| Formula | Space group | Case | Method | Calculated electronic band gap [eV] |
|---|---|---|---|---|
| ScAgCr2O8 | I-4m2, #119 | at 8 GPa | DFT-PBEsol | 0.31 |